First-principles data

Sc4Hf3O12 (P-1) by HSE -> lattice thermal conductivity along the a axis at 300 K from the Boltzmann transport equation with HSE06 3.06 W m-1 K-1, bb component of the lattice thermal conductivity tensor at 300 K (BTE with HSE06 force constants) 2.70 W m-1 K-1, phonon thermal conductivity along c at 300 K from Boltzmann transport calculations with the HSE06 hybrid functional 2.92 W m-1 K-1, κ-weighted median phonon MFP (HSE06, BTE, 300 K) 55.9 nm, HSE06-BTE average κ_lat at 300 K with no isotope scattering 2.97 W m-1 K-1, four-phonon scattering fraction for heat-carrying phonons at 300 K (BTE, HSE06) 13.8 %
Heusler Ni2MnSb (Fm-3m), (111) surface by GGA-PBEsol -> vacuum work function 4.8 eV
Mn2FeAl3 (P4/mmm), (001) surface by r²SCAN -> surface energy γ 2.2 J/m²
KLiZnO2 (C2/m), (20-1) surface by r2SCAN+rVV10 -> surface energy γ 0.6 J/m²
AgCuGeSe3 (Cc) by r²SCAN -> electron-phonon coupling strength calculated with r2SCAN at a hole concentration of 0.1 per atom 0.33, r2SCAN ωln for hole doping of 0.1 per atom 9.2 meV, anisotropic Tc at a doping of 0.1 holes per atom (r2SCAN) 0.1 K, SC transition temperature (r2SCAN, hole-doped, 0.1 h⁺/atom) 0.1 K
NpRh8 (I4/mmm) by r²SCAN -> average volume per atom 15 Å3/atom
tetragonal yttrium oxyfluoride by r²SCAN -> crystal density 5.14 g cm⁻³, formation energy with respect to competing phases 17 meV per atom, atomisation energy per atom 6.81 eV atom⁻¹ [experiment: YOF (phase not stated): density = 5.18 g/cm³]
tetragonal CsN3 (I4/mcm) by r2SCANh, of the electrons alone, at long wavelengths -> birefringence δ 0.169, index of refraction 1.584
Ag2MgSiTe4 (I-4) by r2SCANh -> average volume per atom 31 Å3/atom
Ca3AgZn (Pmc21) by r²SCAN -> net magnetic moment μ 0.0 μB per atom
BaPtO3 (Pm-3m) by r2SCAN, from the optical spectrum -> intraband plasma frequency 4.86 eV
Heusler Ni2ZrIn (Fm-3m), gap: HSE06, wavelength: 365, period: 100, width: 30, height: 200 by Meep, on r2SCAN -> wire-grid polarisation extinction ratio for 365 nm light 48.3 dB, wire-grid transmission for the passed polarisation at 365 nm 56 %